Computed values

[PBEsol] Al4 In1 N2 P3 (space group R3m), +1% isotropic strain within the (10-10) plane: average volume per atom = 17.4 Å³/atom
[TPSS] CoAgSn4 (space group P4/mmm), on the lattice of CoCuSn4: computed energy gap = 0.00 eV
[PET-MAD-S 1.6+D3(BJ) (machine-learned potential)] C2HgN2S2 (space group P21/c): formation energy per atom = 0.21 eV per atom; vs measured: C2HgN2S2 (thiocyanate, C2/m): formation enthalpy = 48 kcal/mol (single crystal)
[RPA@r²SCAN] VTaCO (space group P-6m2): formation energy per atom = -0.86 eV per atom
[BLYP+D3] magnesium oxide (space group P42/mnm), uniaxial strain ∥ [110]: -1%: computed energy gap = 3.46 eV; vs measured: unstrained MgO (Fm-3m): band gap = 8.0 eV (probably optical gap)
[PBEsol] Au1 Na2 O4 P1 (space group I-42m), in the Na2AgPO4 lattice (remark: doubtful): average ε_∞ = 3.808, directionally averaged long-wavelength refractive index = 1.951
[rVV10] RePtMo2S8 (space group P-6m2): frequency of the lowest Γ-point optical mode (negative values denote imaginary frequencies) = 15.49 1/cm
[HSEsol] Cu2 Se3 Si1 (space group Imm2), under 1 GPa (remark: doubtful): computed energy gap = 0.61 eV
[PET-MAD-S 1.6 (machine-learned potential)] Mo3 O12 W1 (space group Cm), (001) in-plane biaxial strain of +2.4%, no out-of-plane cell relaxation: E_strained − E_unstrained = 12.17 meV/atom, direction-averaged in-plane stress σ_ip (positive for tension) = 5.239 GPa
[HSE06] Cs3 H4 K1 Pt2 (space group P-4m2), in the KRb3Pt2H4 lattice: computed minimum direct band gap = 2.697 eV
[optB86b-vdW] Mg3 Te4 Zn1 (space group R-3m): formation energy per atom = -0.67 eV per atom
[r2SCAN] Rh2 Sc1 Zr1 (space group Fm-3m): average volume per atom = 17.2 Å³/atom
[HSE06] In2Al5As5Bi2 (space group R3m): computed energy gap = 0.42 eV
[r2SCAN] diyttrium carbide electride (space group R-3m): lattice parameter a = 3.618 Å, c-axis lattice parameter = 18.39 Å, volumetric mass density = 4.536 g/cm³, avg. NN distance r_NN = 2.486 Å, minimum distance from C to its nearest neighbors = 2.486 Å, distance from C to its farthest first-shell neighbor = 2.486 Å; vs measured: a = 3.617, c = 17.96 Å (anti-CdCl2 type)
[HSE06] Ag2 Cu1 Mg1 (space group I4/mmm), (110) in-plane biaxial strain of +2.4%, no out-of-plane cell relaxation (remark: without LO-TO splitting): maximum zone-center phonon frequency (no LO-TO splitting) = 228 1/cm
[r²SCAN+SOC] Fe4 Nb1 (space group I4/mmm): total magnetic moment per atom = 1.78 μB per atom